hexagonal RuNbGe (space group P-6m2, no. 187), neutral ruthenium on the germanium site (RuGe), 36-atom cell
functional: r2SCAN
mean outward shift of the defect site's first shell of neighbours: 0.052 Å
largest shift of a host atom: 0.277 Å

cubic Mn2GeS4 (space group Fd-3m, no. 227), neutral sulfur-site vacancy (VS), 28-atom cell
functional: r2SCAN
mean outward shift of the defect site's first shell of neighbours: 0.119 Å
largest shift of a host atom: 0.294 Å